* monoclinic Sb$_4$Se$_3$Te$_3$ [C2/m], (010)-oriented surface, d$_{slab}$ = 6.2 Å: PBE conduction band minimum below the vacuum level 4.6 eV
* trigonal MgCdZn$_2$S$_4$ [P3m1], (11$\bar{2}$0)-oriented surface, d$_{slab}$ = 9.8 Å: HSE06@PBE conduction band minimum below the vacuum level 3.4 eV
* monoclinic MgZn$_2$S$_3$ [Cc], (010)-oriented surface, d$_{slab}$ = 17.2 Å: PBE0@PBE conduction band minimum below the vacuum level 2.6 eV
* In2SeS [P3m1], sheet, 1 layer: HSE06@PBE (remark: doubtful) conduction band minimum below the vacuum level 4.3 eV
* rocksalt CsI, (001)-oriented surface, d$_{slab}$ = 7.8 Å: r2SCAN conduction band minimum below the vacuum level 1.1 eV; vs experiment: CsI (Pm-3m): electron affinity 0.1 eV
* tetragonal MgWO$_4$ [I4$_1$/amd], (110)-oriented surface, d$_{slab}$ = 7.1 Å: SCAN conduction band minimum below the vacuum level 3.3 eV
* tetragonal NaBH$_4$ [P4$_2$/nmc], (001)-oriented surface, d$_{slab}$ = 11.6 Å: PBEsol+D3(BJ) conduction band minimum below the vacuum level 0.9 eV
* r-BN [R3m], two-dimensional (2D) nanosheet, 1L nanosheet: vdW-DF-C09 conduction band minimum below the vacuum level 1.5 eV; vs experiment: BN (cubic, F-43m): electron affinity -0.3 eV